Simulation summary

Compound; Case; Functional; Remark; Result
a parallel bilayer of boron phosphide on WS2 in AbA Bc stacking; sites lettered from the bottom, anions in capitals, strained to a common lattice; HSE06 on r2SCAN+rVV10 geometries; not checked against measurements; calculated band gap 1.26 eV
tetragonal P42/nmc HfO₂ with Ce substituting 6.25% of the cations; clamped to the polar phase's (111) plane at -2% biaxial strain, in its own lowest orientation, one quasi-random Hf30Ce2O64 cell; HSE06 on r2SCAN+rVV10 geometries; "not checked against measurements; the tetragonal cell is distorted, and is tetragonal only on average"; calculated band gap (counting any defect levels) 4.00 eV